{"formula": "Co2YBGe", "sg": "#107", "case": "(100) facet, t_film = 5.6 Å", "xc": "MACE-MPA-0 (machine-learned potential)", "surface energy γ [J/m2]": 1.80}
{"formula": "ZnSiO3", "sg": "Ibam", "case": "Fe substituting for Si, 1 in 8", "xc": "DD-RSH-CAM", "theoretical energy gap between occupied and unoccupied states [eV]": 4.331, "M_tot per cell [μ_B]": 4, "maximum site-projected spin moment [μ_B]": 4.059}
{"formula": "Pt7ScCa2P3", "sg": "#119", "case": "neutral Ne in an interstitial position, cell size N_atoms = 26", "xc": "BEEF-vdW", "density of states within about 0.4 eV of the Fermi energy [states/eV per atom]": 0.330}
{"formula": "SnAgPd2", "sg": "#123", "xc": "HSEsol", "density of states within about 0.4 eV of the Fermi energy [states/eV per atom]": 0.381}
{"formula": "Ga4InN4Sb", "sg": "#44", "xc": "r²SCAN", "ρ [g/cm³]": 6.439, "mean NN distance [Å]": 2.070, "lattice parameter a [Å]": 3.202, "unit-cell parameter b [Å]": 18.82, "length of lattice vector c [Å]": 4.892, "average distance from N to its 4 nearest neighbors [Å]": 2.028}
{"formula": "CaO4Cl2", "case": "neutral Cl vacancy defect in a sheet, cell size N_atoms = 28", "xc": "r²SCAN", "M_tot per cell [μ_B]": 1, "maximum site-projected spin moment [μ_B]": 0.346}
{"formula": "AlIn5P4Sb2", "sg": "#25", "case": "neutral Sb-on-In antisite (next to 2 P and 2 Sb), 24-atom simulation cell, with respect to the elemental phases", "xc": "SOGGA", "remark": "doubtful: it includes the strain energy of another functional's geometry", "formation energy [eV]": 1.34}
{"formula": "MoOBr4", "sg": "#79", "case": "neutral O vacancy defect, 30-atom simulation cell, with respect to the elemental phases", "xc": "LDA", "remark": "doubtful: it includes the strain energy of another functional's geometry", "formation energy [eV]": 3.41}
{"formula": "BaPdZnSb2", "sg": "P4/nmm", "case": "(110) surface, 9.5 Å film", "xc": "vdW-DF2", "remark": "doubtful: it includes the strain energy of another functional's geometry", "surface energy γ [J/m2]": 0.48}
{"formula": "AlGa6As5Sb2", "sg": "#1", "xc": "HSE", "theoretical largest E_g near the Fermi energy [eV]": 0.338, "theoretical energy gap between occupied and unoccupied states [eV]": 0.338}
{"formula": "Mg3Y3Pt2Al", "sg": "P-62m", "xc": "GGA-PBEsol", "bulk modulus B_0 [GPa]": 79}
{"formula": "TlVF2", "sg": "#166", "case": "(11-20) facet, t_film = 4.9 Å", "xc": "r²SCAN", "surface energy γ [J/m2]": 0.72}
{"formula": "ordered Rb0.5K0.5Au", "sg": "#38", "xc": "PET-MAD-S 1.6 (machine-learned potential)", "cell volume per atom [Å³ per atom]": 34.1}
{"formula": "RbFeS2", "sg": "C2/m", "case": "Br substituting for S (2-fold site), 1 in 20", "xc": "N12-SX", "remark": "doubtful", "theoretical largest E_g near the Fermi energy [eV]": 1.718, "theoretical energy gap between occupied and unoccupied states [eV]": 1.718}
{"formula": "ordered Ti2PdSi1.5Ge0.5", "sg": "#38", "xc": "optB88-vdW", "remark": "doubtful: it includes the strain energy of another functional's geometry", "ΔE_f [eV per atom]": -0.64}
{"formula": "Ta2Ba2O7", "sg": "#12", "xc": "LDA", "CBM effective mass [m₀]": 0.53}
{"formula": "ordered In3Ga6As1.5Sb6.5Bi", "sg": "#143", "case": "dopants far apart", "xc": "r²SCAN", "closest separation of the Bi atom pair [Å]": 8.399}
{"formula": "HgIn4Te3", "sg": "#13", "case": "neutral In vacancy defect (next to 2 Hg and 4 Te), 32-atom simulation cell, with respect to the elemental phases", "xc": "LDA", "remark": "doubtful: it includes the strain energy of another functional's geometry", "formation energy [eV]": 0.80}
{"formula": "Ni4Co2Fe", "sg": "#160", "case": "(11-20) facet, t_film = 4.9 Å", "xc": "GGA-PBEsol", "density of states within about 0.2 eV of the Fermi energy [states/eV per atom]": 1.300, "spin polarisation in the vicinity of the Fermi level [%]": -73.56, "maximum site-projected spin moment [μ_B]": 2.973}
{"formula": "Sc3La2", "sg": "#166", "case": "(11-20) facet, t_film = 5.1 Å", "xc": "HSEsol", "theoretical bandgap energy [eV]": 0.00}
{"formula": "antiperovskite Mn4N", "sg": "Pm-3m", "experiment": "saturation moment per atom 0.23 μB (ε, extrapolated to 0 K)", "xc": "r²SCAN", "net magnetization [Bohr magnetons per atom]": 2.82}
{"formula": "HfMnSb2", "sg": "#164", "case": "(10-10) facet, t_film = 13.7 Å", "xc": "BLYP", "remark": "doubtful: it includes the strain energy of another functional's geometry", "surface energy γ [J/m2]": 0.51}
{"formula": "Mg2YCu2Ge2", "sg": "R-3m", "case": "(11-20) surface, 10.5 Å film", "xc": "GGA-PBEsol", "vacuum work function [eV]": 4.02}
{"formula": "Ga3AlP2Sb2", "sg": "Pm", "case": "neutral Sb vacancy (next to 1 Al and 3 Ga), 32-atom cell", "xc": "LDA", "remark": "doubtful: the moment doesn't fit the electron count, so bands are partly filled on this k-mesh", "M_tot per cell [μ_B]": 0.568, "maximum site-projected spin moment [μ_B]": 0.092}